DFT results

Hf3PO [Cmcm, No. 63], cell parameters taken from Hf3PN
functional: optB88-vdW
calculated energy gap: 0.00 eV

CrF3 (chromium trifluoride) [Pm-3m, No. 221]
functional: DFT-r2SCAN
calculated energy gap: 0.00 eV